orthorhombic hafnium dioxide in Pca2_1, #29, polar orthorhombic cell, lattice parameters b < c < a, shear along [010] on (001), other stresses fully relaxed by r2SCAN => length of the most stretched Hf–O bond at 10.9% shear strain 2.402 Å